First-principles data

baddeleyite-type hafnium oxide, point defect Fe_Hf, most stable geometry for each charge state; HSE06 (remark: not checked against measurements); relaxation volume (charge -1, Fermi level at the valence band top) -1.8 Å³; relaxation volume (charge -1, Fermi level at the conduction band bottom) -1.8 Å³
amorphous Al2O3 with 7.2 OH per nm², reaction O-[C4H12NSi]* + HfCl4 → O-HfCl3* + [C4H12NSi]Cl at a full inhibitor layer of bis(dimethylamino)dimethylsilane (bound by SiMe2(NMe2)2 + H* → SiC4H12N* + C2H7N; 1.8 per nm²), less one molecule per cell,, 1.11 nm² cell; ωB97M-V//r²SCAN+rVV10 (remark: not checked against measurements; an unconfirmed saddle; one patch of a glass that a learned potential made; the slab has a lower form); transition-state energy (relative to the separated reactants) -0.18 eV; activation barrier (from the adsorbed state) 2.72 eV
CH3OH surface species on an MoSi2(112) slab (tetragonal, Si-terminated); optB88-vdW//rev-vdW-DF2 (remark: the same calculation in rev-vdW-DF2 missed its lab check); adsorption energy (negative if bound) -0.70 eV; formation energy (against CH4(g), H2O(g) and H2(g)) 0.45 eV
O solute at the Σ13 (510)/[001] symmetrical tilt grain boundary of bcc Mo, areal solute density 1/0.76 nm⁻²; r2SCAN (remark: this method missed its lab check); segregation energy from an interstitial site in bulk Mo (negative if bound) (most stable site) -2.62 eV
atomic Cl on the Si-terminated NiSi2(111) surface, 2.0 Cl atoms/nm², most stable site; r²SCAN+rVV10 on rescaled rev-vdW-DF2 geometries (remark: the same calculation in rev-vdW-DF2 missed its lab check on pure metals); adsorption energy (Cl taken from gaseous HCl minus ½ H2, negative if exothermic) -1.41 eV
CuAu-type BiLi; PBEsol + Boltzmann transport with electron-phonon scattering (remark: the same calculation in r2SCAN missed its lab check on Hall coefficients for a constant mean free path; so anisotropic that a polycrystal's value can lie far from the mean); ordinary weak-field Hall coefficient at 295 K (negative if electron-like) (field along a) 1.50 ×10⁻¹⁰ m³/C; ordinary weak-field Hall coefficient at 295 K (negative if electron-like) (field along c) 0.309 ×10⁻¹⁰ m³/C; ordinary weak-field Hall coefficient at 295 K (negative if electron-like) (averaged over directions) 1.10 ×10⁻¹⁰ m³/C; phonon-limited Hall mobility at 295 K (from the means over directions) 12 cm²/(V s)
perovskite BaTiO3 with 6 Ca for Ba in 8 formula units, one quasi-random cell, stress-free, space group P42mc; r²SCAN+rVV10 (remark: not checked against measurements); calculated band gap 2.58 eV
amorphous oxide with a metal composition of In:Ga:Zn = 1:3:6, O atom (bonded to 4 Zn; 3.84 Å from the defect) at interstitial H (charge -1; as a hydroxyl; nearest metals Zn at 2.4 Å, Zn at 2.5 Å, Ga at 2.8 Å, Ga at 2.9 Å and Zn at 2.9 Å); r2SCAN (remark: not checked against measurements; a learned potential made the glass; it may ionize in a larger cell; metals trap two of the electrons, and in HSE06 such forms are almost never as stable as charge +1; without the cell's charged background, about 0.2 eV higher per unit of positive charge; with the core hole its sign may differ); initial-state O 1s binding-energy shift (relative to its element's mean in the defect-free film) -0.05 eV; initial-state O 1s binding-energy shift (relative to the same atom without the defect) 0.13 eV
GaP (space group F-43m), Sc on Ga's site at the intrinsic stacking fault on (111), charge 0; r²SCAN (VASP) (remark: not checked against measurements); segregation energy (on the site nearest the fault plane, negative if bound) -0.115 eV; change in the fault energy per 1% of sites (of the Ga sites, estimated for a dilute random solution) -2.2 mJ/m²
4H-SiC(0001), with one H on each top Si atom, reaction Si-H* + MoOCl4 → Si-MoOCl3* + HCl, 0.98 nm² cell, gas at 10 Pa; transition-state theory on HSE06-D3(BJ)//r²SCAN+rVV10 (remark: r2SCAN+rVV10 missed its lab check on sticking probabilities; a lower path may exist; a spin crossing wasn't calculated; an electron probably moves on adsorption; on the hexagonally stacked one of this polytype's two terraces; with estimated vibrations); log10 of the rate constant of the reaction from the adsorbed state in s⁻¹ (250 °C) -13.1
Al4Ca (space group I4/mmm), Al vacancy; RPBE (remark: the same calculation in r2SCAN missed its lab check on diffusion in compounds); migration barrier (in the basal plane) 0.09 eV; activation energy of diffusion, formation plus migration (in the basal plane, stoichiometric crystal at 300 °C) 0.69 eV; migration barrier (along c) 0.21 eV; activation energy of diffusion, formation plus migration (along c, stoichiometric crystal at 300 °C) 0.81 eV
rhombohedral ZnInGaO4 (indium gallium zinc oxide) (space group #160), point defect Mg_Ga; r²SCAN with HSE06 band edges + a polaron self-interaction correction (remark: may be too deep; the host's gap may be too narrow; this method missed its lab check); transition level above valence band (0/-1) 0.83 eV; transition level below conduction band (0/-1) 2.19 eV
free-standing brookite TiO2 nanosheet with (100) faces and 6 cation layers, indexing cell: 9.2 × 5.4 × 5.1 Å, surface substitution: 3 O by 2 N, substitutions per face: 1 per 28 Å² cell; one-shot HSE06 on r²SCAN+rVV10 orbitals and geometries (remark: not checked against measurements; one-shot gaps come out too wide in this compound; the k-mesh can miss a band edge); electron affinity (from the bulk band edge, mean of both faces) 3.16 eV
chain-C6 adsorbed on Si-terminated Mo3Si(110), chain-C6: a chain of bare carbon atoms; rev-vdW-DF2; shortest bond from adsorbate C to surface Si 1.81 Å; shortest bond from adsorbate C to surface Mo 2.01 Å; longest C-C bond length within the adsorbate 1.46 Å
H-covered AlN(0001) surface, reaction AlCl3(g) + H* → AlCl2* + HCl(g) (exchange with a surface group; the molecule's Cl atom bonds to the surface group's H atom, and the rest of the molecule stays on the surface) at a surface Al atom, 0.75 ML H coverage, 1.00 nm² surface cell; r²SCAN+rVV10 (remark: not checked against measurements); adsorption energy before reaction (negative if bound) -3.11 eV; reaction energy (from the separated reactants to the separated products) -0.39 eV; reaction energy (from the separated reactants to the adsorbed products, before desorption) -0.73 eV; desorption energy of the gaseous product 0.34 eV
α-cristobalite SiO2(101) with 4.9 single silanols per nm², etch step (*O)3SiF + HF(g) + iPrOH(g) → (*O)2SiF2 + *OH + CH3(CH(CH3)(OH))(g) (HF breaking the Si-O back bond, with iPrOH as the proton's relay), 1.63 nm² cell; transition-state theory on RPBE//r²SCAN+rVV10 (remark: r2SCAN+rVV10 missed its lab check on barriers; a higher saddle may lie on the way; a lower path may exist; the products lie above the transition state); log10 of the rate constant of crossing the barrier in s⁻¹ (from the adsorbed state, 25 °C) -20.1; log10 of the rate constant of crossing the barrier in s⁻¹ (from the adsorbed state, 250 °C) -6.4; log10 of the rate constant of crossing the barrier in s⁻¹ (from the adsorbed state, 600 °C) 0.9